Computed values

formula	symmetry	system	theory	remark	result
CdZnSi2P4	I-4	S interstitial defect	the study of a defect (r²SCAN, against HSE06's band edges)	-	defect formation energy E_f (EF at midgap, most favorable chemical potentials) 2.78 eV; interstitial E_f at EF = Eg/2 (elemental chemical potential) 1.82 eV
Lu2FeAl3	R-3m	-	r2SCAN meta-GGA	-	atomic volume 18.3 Å³/atom
FeNiCuGe2	Pmma	-	r2SCAN meta-GGA	with most of the surface rearranged	elongation ratio of the Wulff shape 1.03; particle flatness (Wulff model) 1.006; average surface energy γ_avg of the Wulff particle 1.42 J/m2; energy of formation of a 5 nm nanocrystal 0.060 eV per atom; sphericity Ψ of the equilibrium particle shape 0.97
O3-NaTiO2	R-3m	-	r2SCAN meta-GGA	-	K0 133 GPa